Simulation summary

At the r2SCAN+rVV10 with HSE06 band edges level, a FeAl6(001)/rhombohedral MoS2(0001) Schottky contact (remark: this method failed a lab check: a barrier's change between two metals on one substrate) shows a ΦBn of 0.494 eV and a ΦBp of 0.917 eV.